First-principles data

With ωB97X-D3(BJ), we obtain for gaseous Cu(nacnac)(SMe2)⁻ (doublet, in loosely held pieces, anion of: (dimethyl sulfide)(N,N'-dimethyl-2,4-pentanediiminato)copper) (remark: the ion is at best metastable) a Hirshfeld charge on the Cu atom of -0.22 e and a Hirshfeld spin population on the Cu atom of 0.74.